Calculations on the (0001) CuCoO$_{3}$ surface (space group R$\bar{3}$, no. 148) (top layer Cu, then 3 O) with r2SCAN+U yield a m$_{loc}$ of the uppermost Cu sites of 0.68 Bohr magnetons.
With r2SCAN+rVV10 with HSE06 band edges, we obtain for a selenium dopant on a bromine site (Se$_\text{Br}$) in SrThBr$_{6}$ (space group Pmma, no. 51) (site 4i at 0.07 0 0.86) a PL FWHM (300 K, electron capture, initial charge 0) of 0.48 eV.
With HSE06, we obtain for the nitrogen interstitial (N$_\text{i}$) in Si (remark: shallow levels aren't counted) a highest charge state in which the defect is stable of 1 e and a min. stable charge state of -1 e.
Calculations on the (210) PdAsSe surface (space group P2$_{1}$3, no. 198) (top layer As, then As and 2 Pd) with r2SCAN yield an average surface stress (f$_{xx}$ + f$_{yy}$)/2 (positive in tension) of 1.4 N/m.
Calculations on the (110) surface of cubic perovskite SrNbO3 (space group Pm-3m) (ending in SrNbO over 2 O) with r2SCAN yield a work function of 3.74 eV.
Calculations on the (001) WOF$_{3}$ surface (space group P2$_{1}$2$_{1}$2$_{1}$, no. 19) (top layer half a plane of F, then W, OF, OF, W, 4 F and W) with r2SCAN+U yield a m$_{loc}$ of the uppermost W sites of 0.36 Bohr magnetons.
Calculations on a zinc monovacancy (V$_\text{Zn}$) in ZnGa$_{2}$O$_{4}$ (space group Imma, no. 74) with r2SCAN with HSE06 band edges (remark: further charges may be stable) yield a zero-phonon line (ZPL) for electron capture at q = -1 of 2.18 eV, an E$_{rel}$ (e⁻ capture at q = -1) of 0.92 eV, a mean phonon energy ħω for electron capture at q = -1 of 55 meV, a lower limit of the Huang-Rhys parameter for electron capture at q = -1 of 16.7, a classical electron capture barrier for charge state -1 of 0.43 eV and an E$_{em}$ (radiative e⁻ capture, initial charge -1) of 1.26 eV.
With r2SCAN with HSE06 band edges, we obtain for Sr$_{4}$CaO$_{5}$ (space group I4/m, no. 87) (remark: only lower bounds) a p-type pinning energy E$_{pin}$(p) − E$_{VBM}$ of 0.32 eV and an n-type pinning energy below the conduction band minimum of 0.00 eV.
With r2SCAN with HSE06 band edges, we obtain for an aluminum dopant on a magnesium site (Al$_\text{Mg}$) in Mg$_{2}$SeS (space group P3m1, no. 156) (site 1b at 1/3 2/3 0.48, in the growth that favours it most) (remark: further charges may be stable) a ΔH$_{f}$ (E$_{F}$ = E$_{VBM}$ + E$_{g}$/2) of -0.51 eV.
Calculations on a carbon dopant on a phosphorus site (C$_\text{P}$) in SrP$_{2}$ (space group P2$_{1}$/c, no. 14) (site 4e at 0.16 0.69 0.33) with r2SCAN with HSE06 band edges yield a no. of unpaired e⁻ (charge +1) of 0.00, a no. of unpaired e⁻ (charge 0) of 1 and a no. of unpaired e⁻ (charge -1) of 0.00.
Calculations on the (001) surface of Sc5NiPd4 (space group P4/mmm) (ending in Sc over Ni and, on the other side, ending in Pd over Sc, Pd, Sc, Pd, Sc and Pd) with r2SCAN yield a γ$_{avg}$ of 1.65 J/m2 and a directionally averaged mean tensile surface stress f of 1.3 N/m.
With r2SCAN+rVV10 with HSE06 band edges, we obtain for Cd on Hg's site in HgCd2S3 (space group Cc) (in the growth that favours it most) a ΔH$_{f}$ (E$_{F}$ = E$_{VBM}$ + E$_{g}$/2) of -0.09 eV.